Computed values

Within DD-RSH-CAM, interstitial Pd in Ga3AlP4 (P-43m) (an ordered alloy) is found to have a d_min(Pd–P), q = 0 of 2.47 Å.
Substitutional Pd on the Al site (PdAl) in tetragonal InAlP2 (indium aluminum phosphide) (P-4m2, tetragonal) was studied in HSE06, where its d_min(Pd–P), q = +1 equals 2.32 Å, its Pd off-site displacement, q = +1 equals 0.27 Å, its d_min(Pd–P), q = 0 equals 2.33 Å, its Pd off-site displacement, q = 0 equals 0.25 Å, its d_min(Pd–P), q = -1 equals 2.38 Å and its Pd off-site displacement, q = -1 equals 0.01 Å.